monoclinic hafnium oxide (P21/c, No. 14), Sn-H pair (Sn_Hf–H_i), spin magnetic moments of 0 and 1 μB in charge states +1 and 0, respectively | r2SCAN (remark: one charge is never the lowest (negative U); such energies were too low in their lab check) | vertical photoionization energy for electron emission from charge state 0 2.13 eV